Calculated properties

[DFT-HSE06] a Si dangling bond (backed by three Si) near the interface of HfSiO4 on Si(001), 0.6 Å into the Si from interface 1, the upper (001) face of Si against HfSiO4, total charge +1, reaction: Si-H + H on an anion → bare Si + H2 (remark: one path at one site in one model; the H2 is bound to the site; the reactants have a lower arrangement; this method missed its lab check): energy of the initial state relative to the neutral dangling bond alone, H2 in the gas and a hole at the valence edge of Si = -0.67 eV